Simulation summary

Within LAK on r2SCAN geometries, an O atom (bonded to 3 In and 1 Zn at 1.94 to 2.42 Å) in amorphous In-Zn oxide (In:Zn = 1:1) (defect-free, quenched sample 5) (remark: such values missed their lab check; a learned potential made the glass) is found to have a C_Q(¹⁷O) of 3.98 MHz.

Within r2SCAN on HSE06 geometries, a complex of N incorporated on the O sublattice and an In-site vacancy (N_O–V_In) in monoclinic InGaZnO4 (IGZO) (P2/m) (Ga and Zn ordered in rows, charge +1, spin 1/2, on the In site with 6 O at a mean 2.19 Å and the O site with 1 Ga and 3 In at a mean 2.15 Å, about C1 symmetry) is found to have an integrated spin density summed over all Ga sites of 0.00 electrons, an integrated spin density summed over all In sites of 0.02 electrons, an integrated spin density summed over all N sites of 0.70 electrons, an integrated spin density summed over all O sites of 0.28 electrons and an integrated spin density summed over all Zn sites of 0.00 electrons.

Within rev-vdW-DF2//r2SCAN+rVV10, the etch step (*Ge)3GeBr + HCl(g) → (*Ge)2GeBrCl + *GeH (HCl breaking the Ge-Ge back bond) on Ge(111) with every top Ge atom bearing a single Br (1.25 nm² cell) (remark: r2SCAN+rVV10 missed its lab check on barriers) is found to have a forward activation barrier starting from the adsorbed reactant of 3.15 eV, a relative energy of the transition state, with the separated reactants as zero of 2.99 eV, a reverse barrier of 1.25 eV and a maximum energy climb along the reaction path, from any state to a later one of 3.15 eV.

an antiparallel bilayer of CdI2-type PbBr2 midway between AbC AcB and AbC BaC stacking (sites lettered from the bottom, anions in capitals) was studied in optB86b-vdW (remark: not checked against measurements; sensitive to the choice of valence shells), where its energy referenced to the AbC AcB stacking order equals 21.10 meV per unit cell and its van der Waals gap (distance between facing atomic planes) equals 3.125 angstrom.

An In atom (bonded to 5 O; 3.91 Å from the defect) at an O vacancy with one H 2.8 Å away (charge -1; as H on metal; the missing O was bonded to 3 In; the metals nearest to the vacant site are In at 1.5 Å, In at 1.9 Å, In at 2.3 Å, In at 2.8 Å and In at 3.4 Å) in amorphous In-Zn-O with In:Zn = 5:1 was studied in r2SCAN (remark: such values missed their lab check, which had only other elements; a learned potential made the glass; metals trap two of the electrons, and in HSE06 such forms are almost never as stable as charge +1), where its C_Q(¹¹⁵In) equals -146 MHz and its asymmetry parameter of the nuclear quadrupole interaction equals 0.89.

Within r2SCAN+rVV10, the reaction Al-O + HCl → Al-Cl + H-O of one molecule with one Al-O bond in Al2SiO5 in non-crystalline form (at one 1.75 Å bond picked as typical, with the attacked Al bonded to 4 O, and the leaving O to 1 Si and 2 Al at angles of 116° and 150° to the bond) (remark: not checked against measurements; a learned potential made the glass; the search is unsure in glasses with a metal) is found to have an energy of the pre-reaction complex relative to the gas-phase molecule and the bare glass of 3.57 eV.

Within PBEsol ΔSCF on r2SCAN+rVV10 geometries, a C atom (bonded to 2 H, C and S) of intact adsorbed EtSH on amorphous HfO2 with 6.7 F per nm² (coverage 0.84 per nm²) (remark: its lab check passed, but had no case like this; one small patch, and a learned potential made the glass; the surface is metastable, as it has a lower form) is found to have a C 1s binding energy (referenced to the vacuum level of the adsorbate-free surface, calibrated to one measured line) of 291.46 eV.

Within r2SCAN, an In atom (with a share of the trapped electrons; neighbours O at 2.00, 2.17, 2.30 and 2.65 Å; nearest metal In at 2.88 Å; 4.3 Å from the defect) at interstitial H (charge -1; as a hydroxyl; nearest metals In at 2.7 Å, In at 2.8 Å, In at 2.8 Å, In at 3.0 Å and In at 3.0 Å) in amorphous mixed oxide of indium, gallium and zinc in the atomic proportions 10:1:1 (remark: a learned potential made the glass; metals trap two of the electrons, and in HSE06 such forms are almost never as stable as charge +1; includes a lasting rearrangement of the glass) is found to have a s-electron gain inside the atomic sphere vs. the same atom with no defect of 0.12.

Within HSE06 ΔSCF on r2SCAN geometries, a complex of Be incorporated on the In sublattice and Si incorporated on the In sublattice (Be_In–Si_In) in InP (indium(III) phosphide) (charge 0, atom: Si with 4 P at 2.30 to 2.31 Å, part of the defect) (remark: such values missed their lab check; one k-point can split like atoms by about 0.3 eV; the frozen core may make Si's shifts 10 to 20% too large) is found to have a ΔEB(Si 2p) relative to Si_In (q = +1) of -0.28 eV.

Y incorporated on the Si sublattice (Y_Si) in β-silicon nitride was studied in r2SCAN, where its net atomic charge of Y from Bader analysis, defect charge state -3 equals 2.03 e.

2H-WS2 (P63/mmc) with Sb on 1% of the S sites (3.7×10²⁰ cm⁻³) (bulk layered crystal, periodic array of neutral dopants, at the undoped r2SCAN+rVV10 lattice, no spin-orbit coupling) was studied in LAK on r2SCAN+rVV10 geometries (remark: not checked against measurements), where its calculated intrinsic band gap of the host material equals 1.193 eV.

Within HSE06, a complex of C incorporated on the O sublattice and a K interstitial (C_O–K_i) in α-quartz silicon dioxide (in its lowest form at each charge) (remark: the supercell may bias an open shell's anisotropy; depends on the cell's size; not checked against measurements) is found to have a (+1/0) charge transition level above the VBM at -1.5% hydrostatic volume change of 3.461 eV, a (+1/0) charge transition level above the VBM at +1.5% hydrostatic volume change of 3.545 eV, a Fermi level above EV at which the stable charge state changes between +1 and 0, with -2% biaxial strain in the (001) plane of 3.393 eV, a CTL (+1/0) from the valence band edge at -1% strain, [100] uniaxial loading, most favourable orientation of 3.474 eV and a CTL (+1/0) from the valence band edge at +1% strain, [100] uniaxial loading, most favourable orientation of 3.541 eV.

Within rev-vdW-DF2, MoO2F2 on C2H5/Mo(110) at a precoverage of 3.6 C2H5/nm² (1.12 nm² cell) (remark: this method missed its lab check on clean surfaces; it may split as it lands) is found to have an E_ads − E_ads(clean surface), positive if weaker of 0.14 eV.

An O atom (neighbours Zn at 1.86 Å (which has 4 O), In at 2.07 Å (5 O), In at 2.09 Å (5 O); 1.98 Å from the defect) at an O vacancy (charge +2; the missing O was bonded to 2 In, 1 Ga and 1 Zn; nearest metals In at 2.5 Å, Zn at 2.5 Å, In at 2.6 Å, Ga at 3.1 Å and Ga at 3.1 Å) in amorphous mixed oxide of indium, gallium and zinc in the atomic proportions 3:2:1 was studied in HSE06 on r2SCAN geometries (remark: such values missed their lab check; a learned potential made the glass), where its C_Q(¹⁷O) equals 5.34 MHz and its asymmetry parameter of the nuclear quadrupole interaction equals 0.32.

Within RPBE, an adsorbed Pt monomer on compressively strained Rh(111) (1.5%, biaxial) (remark: the same calculation in r2SCAN+rVV10 missed its lab check on metal adatoms) is found to have a ΔE_ads from the free atom (negative = exothermic) of -4.041 eV.

Within r2SCAN+rVV10, a short-circuited Mo(110)/wurtzite Al0.67Sc0.33N(0001)/Mo(110) capacitor (8 cation planes thick, ordered alloy with zigzag chains of the rarer cation, bcc Mo strained to fit the film, single domain, with Si in place of all the outermost cations at its top interface, polarized toward the top interface) (remark: the same calculation in HSE06 missed its lab check) is found to have an n-type Schottky barrier with polarisation pointing away from the interface of 1.03 eV, a conduction-band offset from the electrode Fermi level (P toward the interface) of 2.05 eV, a hole Schottky barrier height with polarization pointing away from the interface of 2.35 eV and a φBp at the interface where P points from the film into the electrode of 1.33 eV.

(Nb, N) co-substituted perovskite BaTiO3 (1 Nb on Ti sites and 1 N on O sites per 8 formula units) (lowest arrangement found, stress-free, space group Cm, pseudocubic axes a ≤ b ≤ c, single domain at 0 K and fixed strain) was studied in r2SCAN+rVV10 with PBEsol's Born charges and ε∞ (remark: this method missed its lab check; seems to include a switch that may be irreversible; the cell is polar, so this may be a frozen ferroelectric's response), where its εr along b between E = −1 and +1 MV/cm equals 231, its P_ind along b (E = 1 MV/cm, stiffer sense) equals 4.53 μC cm⁻², its energy storage density at 1 MV/cm along b, in the stiffer direction equals 2.14 J/cm³, its induced polarization along b at 1 MV/cm for the field polarity with the larger response equals 36.28 μC cm⁻² and its stored energy density at 1 MV/cm along the b axis for the softer field polarity equals 4.84 J/cm³.

The band of the bend of CH bonded to two C and Ir (the 6th highest in wavenumber of 6 such; 3 modes per cell) at the reacting site after the step RuCp2 → Ru(C5H5)* + C5H5* on Ir(111)-(2×2)-O (fcc hollow, 1/4 ML) (1.0 nm² cell) was studied in r2SCAN+rVV10 (remark: the product may have lower forms), where its band composition (share of the assigned motion) equals 77 %.

Within LAK on r2SCAN geometries, an O atom (bonded to 1 In and 2 Ga; 2.83 Å from the defect) at an O vacancy holding one H (charge +1; as H on metal; the missing O was bonded to 1 In and 3 Ga; nearest metals Ga at 1.9 Å, Ga at 1.9 Å, Ga at 2.4 Å, In at 2.7 Å and Ga at 3.2 Å) in amorphous In-Ga-O with In:Ga = 1:2 (remark: such values missed their lab check; a learned potential made the glass; the sign means little, as η is near 1) is found to have a C_Q(¹⁷O) of -4.68 MHz.

an unsupported 6-cation-layer Hf0.5Zr0.5O2 (-111) slab cleaved from the monoclinic P21/c phase (Hf and Zr in alternate planes, bare, doped with 1 Zn for Hf and 1 O vacancy per 44 Å² cell, dopants in the second cation layer) was studied in LDA on r2SCAN+rVV10 geometries (remark: not checked against measurements), where its solution energy, taking up wurtzite ZnO and giving off monoclinic HfO2 equals 1.821 eV per Zn and its change in vacuum-level discontinuity on dopant incorporation (surface near the dopants minus remote surface) equals -0.04 eV.

Within PBEsol on HSE06 geometries, Li incorporated on the Al sublattice (Li_Al) in AlN (aluminum nitride) (charge 0, spin 1, about Cs symmetry, nucleus: Al with 4 N at 1.87 to 1.89 Å, 1.89 Å from the atom with the most spin) (remark: the isotropic part lacks core polarization) is found to have a ²⁷Al isotropic hyperfine coupling constant of -8.89 MHz and a ²⁷Al dipolar hyperfine coupling b (A∥ = a_iso + 2b) of 0.46 MHz.

Within PBEsol, (La, N) co-substituted perovskite BaTiO3 (1 La on Ba sites and 1 N on O sites per 8 formula units) (lowest arrangement found, stress-free, space group Cm, pseudocubic axes a ≤ b ≤ c, single domain at 0 K and fixed strain) (remark: the same calculation in r2SCAN+rVV10 missed its lab check; the cell is polar, so this may be a frozen ferroelectric's response) is found to have a static relative permittivity εr (lowest principal value) of 44.4, a middle eigenvalue of the static dielectric tensor of 100 and a highest principal value of the static permittivity tensor of 155.

Within BEEF-vdW on rev-vdW-DF2 geometries, an ordered monolayer of the amine C12H27N (R-NH2 → RNH2*, R = dodecyl) on bare Ag(111) (3.97 molecules per nm², 2 per cell) (remark: this kind of calculation missed its lab check; such changes were mostly too negative) is found to have a change in work function after coating (Δφ) of -2.06 eV.

the reaction Ru(CH2CHCHCH2)(PhEt)* + O* → Ru(CH2CHCHCH)(PhEt)* + OH* on Ru(0001) precovered with 7.5 O per nm² (1.59 nm² cell, PhEt: ethylbenzene) was studied in r2SCAN+rVV10//rev-vdW-DF2 (remark: the same calculation in rev-vdW-DF2 missed its lab check on clean surfaces' barriers; an adsorbate's ring lies on the surface, and has nearly left its metal; an adsorbed state may be short-lived; the barrier may be far too high, as the path may not begin at the reactant's lowest pose), where its activation energy Ea (reference: reactants adsorbed separately) equals 1.85 eV.

The reaction In(CH3)3(g) → In(CH3)2* + CH3* (dissociative adsorption; the two halves go to the two atoms of one dimer) at whichever two nearby dimer atoms give the lowest path (bare Si and bare Si) on Si (001) 2x1 (clean surface) (2.36 nm² cell) was studied in HSE06-D3(BJ)//r2SCAN+rVV10 (remark: not checked against measurements), where its E(pre-reaction complex) − E(surface) − E(gas-phase reactant) equals -1.04 eV.

HF2⁻-induced Si–Si cleavage of SiH(SiH3)2-SiH3 in water (cluster model for Si) (4 further explicit waters, etchant at 1 mol/L, associative path) was studied in ωB97M-V/SMD//B3LYP-D4 (remark: this method missed its lab check), where its gas-phase electronic contribution to the activation free energy at 25 °C equals 32.2 kJ/mol, its implicit-solvent correction to the activation free energy at 25 °C equals 43.1 kJ/mol, its zero-point energy contribution to the Gibbs free energy of activation at 25 °C equals -6.1 kJ/mol, its thermal enthalpy component of the free energy barrier at 25 °C equals 1.8 kJ/mol and its activation entropy term −TΔS‡ at 25 °C equals 49.6 kJ/mol.

Within r2SCAN, interstitial Ar (Ar_i) diffusion in cubic AlSc (Pm-3m) (remark: not checked against measurements; the whole cell distorts at a saddle, so it may depend much on the cell's size) is found to have a migration energy for three-dimensional diffusion excluding zero-point energy of 0.72 eV and a ZPE-corrected migration barrier for 3D diffusion of 0.71 eV.

Within r2SCAN+rVV10, O adatom on bare WC(0001), W-terminated is found to have a nearest-neighbor W distance at the lowest-energy site of 2.05 angstrom, a vertical adatom height in the most favourable adsorption site, referenced to the clean surface's outermost atom of 1.21 angstrom, a Bader charge at the preferred adsorption site of -1.15 e and a magnitude of the Hirshfeld atomic spin population N↑ − N↓ of the adatom at the minimum-energy site of 0.00 μB.

Within ωB97M-V on a saddle from the learned potential OrbMol-v2, the gas-phase addition RuOF4 + SiH4 → RuH(SiH3O)F4 (remark: not checked against measurements; DFT didn't confirm this saddle) is found to have a relative electronic energy ΔE of the singlet TS (separated reactants as zero) of 110.4 kJ/mol.

Within HSE06 on r2SCAN+rVV10 geometries, polar orthorhombic (Pca21) HfO2 with Ba on 6.25% of the cation sites and compensating vacancies on 3.12% of the O sites (clamped to the polar phase's (111) plane at -2% biaxial strain, in its own lowest orientation, one quasi-random Hf30Ba2O62 cell) (remark: not checked against measurements) is found to have a ΔE relative to the polar Pca2_1 film of 0.0 meV per formula unit.

F interstitial in amorphous In-Zn-O (In:Zn = 2:1) was studied in r2SCAN (remark: a learned potential made the glass; not checked against measurements; a lower hop is often missed; one hop doesn't show how mobile it is), where its spread (standard deviation) across sites of the lowest one-hop diffusion barrier of F, charge -1 equals 0.43 eV.

The etch step *NH + HI(g) → I (on 1 Ga) + *NH-H (HI splitting its H-I bond) on GaN(10-10), with one OH on each top Ga and one H on each top N (0.99 nm² cell) was studied in rev-vdW-DF2//r2SCAN+rVV10 (remark: not checked against measurements), where its ΔE (separated reactants → product) equals 0.93 eV.